## tetragonal spinel CuFe2O4
r2SCAN+U results
density ρ: 5.35 g cm⁻³
ΔE vs. competing phases: 92 meV atom⁻¹
measured: CuFe2O4 (phase not stated): density 5.42 g/cm³ (X-ray density)

## VTlH (P4/nmm, #129)
DFT-r2SCAN results
density ρ: 9.23 g cm⁻³
ΔE vs. competing phases: 47 meV atom⁻¹
cohesive energy: 3.17 eV per atom
electronic density of states at the Fermi level N(EF): 0.25 per eV per atom